Calculated properties

When TaIrAu in Imm2 is calculated with SevenNet-0 (machine-learned potential) (remark: doubtful: it relaxed to a cell whose proportions differ from the given one's by over 8%), the atomic volume is 17.0 Å^3/atom.

When Cs2SnCl4Br2 in C2/m is calculated with DFT-PBEsol, the static dielectric constant ε0 is 7.0.

When TiV2MoO6 in R3 (+2.4% (11-20) biaxial strain) is calculated with DFT-r2SCAN (remark: doubtful), the c is 14.65 angstrom, the crystal density is 5.339 g/cm3, the mean NN distance is 1.988 angstrom, the shortest Ti nearest-neighbour distance is 1.922 angstrom, the longest Ti bond length in the first coordination shell is 2.115 angstrom and the strain along the (11-20) plane normal is -2.707 %.

We ran DFT-PBEsol on TiInSeS in R3m and found that its atomic volume is 20.5 Å^3/atom.

When Sn3PbGe8 in Cm is calculated with MACE-MPA-0 (machine-learned potential), the isotropic aggregate VS is 1.891 km s⁻¹ and the elastic Debye temperature θD is 209.1 K.

We ran PET-OMat-S (machine-learned potential) on HfZrZn in P63/mmc (remark: without LO-TO splitting) and found that its maximum zone-center phonon frequency (no LO-TO splitting) is 174 1/cm.

We ran DFT-r2SCAN on Ca4As2ClI in R-3m and found that its atomic volume is 28.8 Å^3/atom.

When In2AlBAs4 in Amm2 is calculated with MACE-MPA-0+D3(BJ) (machine-learned potential), the atomic volume is 23.2 Å^3/atom.

When Ag2ScF5 in Immm is calculated with DFT-PBEsol (remark: without LO-TO splitting), the maximum zone-center phonon frequency (no LO-TO splitting) is 514 1/cm.

We ran DFT (LDA) on Ca3MgPAsI2 in Pm and found that its formation energy referenced to the P2/m phases of Ca4PAsI2 and Mg4PAsI2 is -15.26 meV/atom.

When La2AgAuIn2Ga4 in C2 (+1.6% biaxial strain in (001), no Poisson relaxation) is calculated with DFT-HSE06, the calculated E_gap is 0.00 eV.

When Y3SbBi2 in P-3m1 is calculated with DFT (LDA), the ΔHf is -1.08 eV/atom.